Task: estimate the transition-state theory on rev-vdW-DF2//r2SCAN+rVV10 result for the reaction O-H* + O-SbCl2* → (O)2SbCl* + HCl (later ligand exchange; following O-H* + SbCl3 → O-SbCl2* + HCl; the grafted Sb is bonded to one O of the surface) on amorphous SiO₂ surface bearing 4.1 OH groups per nm² (1.45 nm² cell) (remark: r2SCAN+rVV10 missed its lab check on barriers; one patch of a glass that a learned potential made; this method's largest rise lies between other states).
Answer: log10 of the rate constant in s⁻¹ at 100 °C 1.4, log10 of the rate constant in s⁻¹ at 200 °C 3.6, log10 of the rate constant in s⁻¹ at 300 °C 5.1 and log10 of the rate constant in s⁻¹ at 400 °C 6.1